First-principles data

At the CCSD(T)//ωB97X-D3(BJ) level, electron-impact cracking of CHFClBr gas to CFClBr⁺ + H + 2e⁻ shows a 0 K thermochemical limit for the reaction of 12.23 eV. According to ωB97M-V//ωB97X-D3(BJ), H⁺ fragment ion production via e⁻ + AlHCl → AlCl + H⁺ + 2e⁻ in the gas phase (remark: not checked against measurements) has a 0 K thermochemical limit for the reaction of 14.79 eV. According to B2GP-PLYP-D3(BJ)//ωB97X-D3(BJ), the gas-phase dissociative ionization e⁻ + Al(acac)3 → Al(acac)2 + acac⁺ (rearranged) + 2 e⁻ (acac: acetylacetonato) (remark: not checked against measurements) has a 0 K thermochemical limit for the reaction of 13.03 eV. At the CCSD(T)//ωB97X-D3(BJ) level, the gas-phase DEA reaction IrF₂Cl₂ + e⁻ → IrF₂Cl⁻ + Cl (remark: not checked against measurements; a ground state's spin is unsure) shows a 0 K thermochemical limit for the reaction of -0.70 eV. According to PBE0-D3(BJ)//ωB97X-D3(BJ), the gas-phase dissociative electron attachment e⁻ + Re(OH)3 → Re(OH)2 + OH⁻ (remark: not checked against measurements; includes a large, rough spin-orbit shift; a ground state's spin is unsure) has a 0 K thermochemical limit for the reaction of 2.53 eV. According to B2GP-PLYP-D3(BJ)//ωB97X-D3(BJ), the gas-phase DEA channel SnCl₂(thf) + e⁻ → SnCl(thf)⁻ (weakly bound fragment complex) + Cl (thf: tetrahydrofuran) (remark: not checked against measurements) has a 0 K thermochemical limit for the reaction of 3.21 eV. At the PBE0-D3(BJ)//ωB97X-D3(BJ) level, the gas-phase dissociative ionization e⁻ + NiCp2 → NiCp + Cp⁺ + 2 e⁻ (remark: not checked against measurements) shows a 0 K thermochemical limit for the reaction of 11.73 eV. At the CCSD(T)//ωB97X-D3(BJ) level, the gas-phase ion-pair formation e⁻ + AlH2(vinyl) → AlH(vinyl)⁺ + H⁻ + e⁻ (remark: not checked against measurements) shows a 0 K thermochemical limit for the reaction of 9.57 eV. At the PBE0-D3(BJ)//ωB97X-D3(BJ) level, the gas-phase dissociative ionization e⁻ + BMe2Br → BMeBr + CH3⁺ + 2 e⁻ (remark: not checked against measurements) shows a 0 K thermochemical limit for the reaction of 14.35 eV. According to PBE0-D3(BJ)//ωB97X-D3(BJ), the gas-phase dissociative electron attachment e⁻ + HfCp2Br2 → HfCp2Br⁻ + Br (remark: not checked against measurements) has a 0 K thermochemical limit for the reaction of 3.46 eV. According to ωB97M-V//ωB97X-D3(BJ), electron-impact cracking of GeCl₃(OH) gas to GeCl₂(OH)⁺ + Cl + 2e⁻ (remark: not checked against measurements) has a 0 K thermochemical limit for the reaction of 12.10 eV. At the PBE0-D3(BJ)//ωB97X-D3(BJ) level, the gas-phase dissociative ionization e⁻ + GaMeF → GaMe⁺ + F + 2 e⁻ (remark: not checked against measurements) shows a 0 K thermochemical limit for the reaction of 11.73 eV.